Calculated properties

InGa3As3Sb in P3m1; SOGGA; heat of formation: -0.16 eV atom⁻¹
V9Mo4 in R-3m; hybrid DFT (HSE06) (remark: doubtful: it includes the strain energy of another functional's geometry); heat of formation: 0.01 eV atom⁻¹